{"formula": "CoCuZnAl", "sg": "P4mm", "case": "at 8 GPa", "xc": "PBE", "magnetic moment [μB/atom]": 0.04}
{"formula": "Sc₉V₄Fe", "sg": "P6₃/mmc", "xc": "PBE", "magnetic moment [μB/atom]": 0.01}